Simulation summary

RPBE predicts that F solute occupying a host-atom site in the Σ5 (310)/[001] symmetric tilt GB of fcc Cu (one F atom per 0.20 nm² of boundary, pulled along its normal at 0 K with the lateral lattice held, 40-site bicrystal 3.6 Å across at its narrowest with boundaries 12 Å apart) (remark: not checked against measurements) has a last normal stress before it first gives way of 7.1 GPa.